Simulation summary

- an As dangling bond (backed by one As, one Ga and one In) near the interface of Al2O3 on As-terminated In0.5Ga0.5As(001), 1.4 Å into the In0.5Ga0.5As from interface 2, the lower As-terminated (001) face of In0.5Ga0.5As against Al2O3, total charge 0, reaction: among the atoms of As• + H2O, a step that breaks O-H and forms As-H: HISS (remark: one path at one site in one model; a more direct path may be much lower; the reactants have a lower arrangement; not checked against measurements) forward barrier 0.29 eV
- orthorhombic Ni4SiY (Cmmm), r2SCAN-relaxed structure, c < a < b: LAK + Boltzmann transport with a constant relaxation time (remark: the same calculation in r2SCAN missed its lab check on Hall coefficients for a constant mean free path) ordinary weak-field Hall coefficient at 295 K (negative if electron-like) (field along a) 0.306 ×10⁻¹⁰ m³/C, ordinary weak-field Hall coefficient at 295 K (negative if electron-like) (field along b) 0.146 ×10⁻¹⁰ m³/C, ordinary weak-field Hall coefficient at 295 K (negative if electron-like) (field along c) -0.654 ×10⁻¹⁰ m³/C, ordinary weak-field Hall coefficient at 295 K (negative if electron-like) (averaged over directions) -0.067 ×10⁻¹⁰ m³/C
- initially clean a-InGaZnO4 after O → 2 F exchange at 1.7 O sites per nm², removal of one surface atom as GaF3(g), simulation cell with a 1.16 nm² cross-section parallel to the surface: rev-vdW-DF2//r2SCAN+rVV10 (remark: not checked against measurements; an upper bound; one patch of a glass that a learned potential made) removal energy (at the easiest site found, with any ligands taken from the surface) 4.24 eV
- the gas-phase ion-pair formation e⁻ + Rh(OMe)2 → Rh(OMe)⁺ (rearranged) + OCH3⁻ + e⁻: PBE0-D3(BJ)//ωB97X-D3(BJ) (remark: not checked against measurements) thermochemical threshold energy at 0 K 8.75 eV
- gaseous SiH3(dmae), name: (2-dimethylaminoethoxy)silane: ωB97M-V//ωB97X-D3(BJ) (remark: not checked against measurements) vertical ionization energy 8.76 eV, adiabatic ionization energy (the cation is rearranged) 7.62 eV
- Al-terminated L12 Al3Sc(100) under a thin melt-quenched Al2O3 layer, 49 atoms/nm² layer, averaged over 2 samples, 134 Å² surface cell: LAK + Boltzmann transport (remark: the same calculation in r2SCAN missed its lab check on pure metals; a learned potential made the layer) diffuseness 1 - p of electron scattering (share of drift momentum lost, 0 if specular) 0.795, added resistivity times thickness per surface of a thick film 21.37 μΩ cm nm
- second transition state in the aqueous cleavage of the Si-O bond of Si(OSiH3)F2-OSiH3 (a cluster model of SiO2) by acetic acid, 3 further explicit waters, etchant at 1 mol/L, associative path; at this point: Si-O breaks and 2 H transfers: B3LYP-D4/C-PCM Si-O distance (bond to the leaving group) 2.283 Å, magnitude of the imaginary frequency 162 cm-1
- Si2H6 adsorbed on W(110), with half a layer of O in threefold hollows (2×1), coverage 0.88 per nm², intact: r2SCAN+rVV10 (remark: not checked against measurements; at best metastable, as a reacted form is lower in r2SCAN+rVV10) adsorption energy (negative if bound) -0.59 eV
- tetragonal Ge2Hf3 (P4/mbm), cell and coordinates from the r²SCAN meta-GGA: r2SCAN mean Fermi velocity 3.90 ×10⁵ m/s
- loss of I⁻ from MgI2 on gas-phase electron attachment to leave neutral MgI: B2GP-PLYP-D3(BJ)//ωB97X-D3(BJ) (remark: not checked against measurements) thermochemical threshold energy at 0 K 0.41 eV
- monoclinic O3W (P21/c), lithium interstitial: DD-RSH-CAM distance from the Li atom to its nearest neighbour, O (charge +1) 2.21 Å, distance from the Li atom to its nearest neighbour, O (charge 0) 1.98 Å
- wurtzite-type ZnO with beryllium substituted on 25% of the cation sites, (0001) layer biaxially strained by +1%, one Zn36Be12O48 quasirandom cell, no configurational averaging: LDA (remark: the same calculation in r2SCAN+rVV10 missed its lab check) optical permittivity perpendicular to c 4.22, optical permittivity along c 4.30
- gaseous dimethyl disulfide (Me2S2), C atom (bonded to 3 H and S; one of 2 alike), isolated molecule: r2SCAN ΔSCF on r2SCAN+rVV10 geometries core-level C 1s binding energy (from the vacuum level, calibrated to one measured line) 291.08 eV, core-level C 1s binding-energy shift (relative to C bonded to 4 H in gaseous CH4) 0.24 eV, initial-state part of the C 1s shift (relative to C bonded to 4 H in gaseous CH4) 1.32 eV, final-state (screening) part of the C 1s shift (relative to C bonded to 4 H in gaseous CH4) -1.08 eV
- a 2-atom Pd cluster on bare GaN(10-10), lowest form found, unreacted with the surface: HSE06+D3(BJ)//r2SCAN+rVV10 (remark: the same calculation in r2SCAN+rVV10 missed its lab check) binding energy per atom against isolated adatoms (positive if bound) 0.11 eV, energy to detach one atom as an isolated adatom 0.23 eV, binding energy per atom against free atoms (positive if bound) 2.63 eV
- MgO, hafnium atom occupying a magnesium lattice site: HSE06 zero phonon line (hole capture at charge +1) 5.53 eV, relaxation energy (hole capture at charge +1) 1.28 eV, mean phonon energy (hole capture at charge +1) 81 meV, lower bound on the Huang Rhys factor (hole capture at charge +1) 15.8, classical barrier to nonradiative capture (hole capture at charge +1) 3.55 eV, emission peak if radiative (hole capture at charge +1) 4.26 eV
- monoclinic HfO2 (P21/c), interstitial Au, charge +2, spin 1/2, about Ci symmetry, nucleus: Hf with 7 O at 2.04 to 2.22 Å, 2.99 Å from the atom with the most spin, mean of 2 alike: HSE06 (remark: this charge is never the stable one) net spin on the atom (in its Voronoi cell) -0.005 electrons, net d spin on the atom (in its PAW sphere) -0.004 electrons